Calculated properties

orthorhombic Cs2Zn3Cd5P2As4 in Fmm2
functional: r²SCAN
remark: doubtful: the cell and its end members may not have kept one structure
formation energy referenced to the P4/mmm phases of CsZn4PAs2 and CsCd4PAs2: 32.03 meV/atom